DFT results

We ran Stillinger-Weber (force field) on Cd4S2SeTe (P-4m2) and found that its lowest optical phonon at the zone centre (negative if imaginary) is 62.66 cm⁻¹.
We ran HSE06 on InTaO4 (indium tantalum oxide) (Cmmm) and found that its computed smallest direct gap is 4.087 eV.
We ran r²SCAN+D3(BJ)-ATM on InAlWO6 (indium aluminum tungsten oxide) (P-31c) and found that its static dielectric constant is 21.6.
We ran WC on HfPd intermetallic (P4/nmm) and found that its density of states within about 0.2 eV of the Fermi level is 0.860 states/eV per atom.
When V3Ru intermetallic (Immm) (lattice fixed to that of Nb3Ru) is calculated with PET-MAD-S 1.6 (machine-learned potential), the lowest optical phonon at the zone centre (negative if imaginary) is 81.87 cm⁻¹.
When AsPZr2 (R3m) is calculated with WC, the density of states within about 0.2 eV of the Fermi level is 0.188 states/eV per atom and the mean Fermi velocity is 3.454 10⁵ m/s.
When As4OS3 (P1) is calculated with LDA (remark: doubtful: it includes the strain energy of another functional's geometry), the energy of mixing from AsS and AsO in the C2/m structure is 3.823 meV/atom.
When NaAgLiSb (sodium silver lithium antimonide) (P63mc) is calculated with PET-OMat-S (machine-learned potential), the lowest optical phonon at the zone centre (negative if imaginary) is 34.07 cm⁻¹.